Computed values

1. zinc blende GaAs (F4̄3m), defect pair of a Ga-on-As antisite and a Ga-on-As antisite (Ga(As)–Ga(As)), charge +1, spin 1/2, about Cs symmetry, nucleus: As with 4 Ga at 2.44 to 2.47 Å, 4.18 Å from the atom with the most spin, mean of 2 alike: HSE06 (remark: the ground state is unsure; the isotropic part lacks core polarization; in a test radical the isotropic part was over 25% off the all-electron value) smallest-magnitude principal value of the ⁷⁵As hyperfine tensor 3.07 MHz, ⁷⁵As A-tensor principal value (second largest in magnitude) 5.07 MHz, principal HFCC A(⁷⁵As), greatest in magnitude 60.7 MHz